Computed values

[harmonic transition-state theory on optB88-vdW//rev-vdW-DF2] MoO₂I₂* + Al* → MoO₂I* + AlI* on Mo(110) (remark: the same calculation in rev-vdW-DF2 missed its lab check on barriers; a bond is so stretched that an adsorbate may be little more than its pieces): log10 k_b (s⁻¹ per site, unit coverages) at 300 °C = 7.0